DFT results

When a Zr atom (in C5H6OZr; bonded to O and 5 C, and to 3 O of the surface) of the adsorbed product of the step (O)2Zr(C5H5)(NMe2)* + H2O → (O)2Zr(C5H5)(OH)* + HNMe2 (earlier: ZrCp(NMe2)3 binds at O-H and loses NMe2 as HNMe2, then the grafted group loses NMe2 as HNMe2 to another O-H) on hydroxylated (-111) surface of monoclinic ZrO2 with 4.5 bridging OH groups per nm² (areal coverage of 0.75 per square nanometer) is calculated with r2SCAN on r2SCAN+rVV10 geometries (remark: the product may have lower forms), the Bader charge of Zr (ground state) is 2.45 e, the Bader charge of Zr (with the core hole, counting its charge) is 2.42 e and the adsorbate's gain of Bader electrons with the core hole (which overstates the charge transfer) is 0.56.